{"compound": "Sc3Si2N3O4", "space_group": "I-4m2", "method": "DFT-PBEsol", "volume [Å³ per atom]": 9.4}
{"compound": "Zn3S2Se", "space_group": "P3m1", "system": "+1.2% biaxial strain in the (11-20) plane", "method": "GLLB-SC", "mean electron effective mass [electron masses]": 0.16}
{"compound": "Sn2AuPd", "space_group": "P-3m1", "system": "+1% uniaxial strain along [0001]", "method": "DFT (LDA)", "density of states within about 0.2 eV of the Fermi level [states/eV per atom]": 0.338, "mean Fermi velocity [10⁵ m/s]": 9.752}
{"compound": "SnPbBr4", "space_group": "R-3m", "method": "rev-vdW-DF2", "shear modulus (Hill average) [GPa]": 7.02, "Young's modulus (Hill average) [GPa]": 18.32, "elastic constant C11 [GPa]": 29.29, "elastic constant C12 [GPa]": 12.21, "elastic constant C13 [GPa]": 11.13}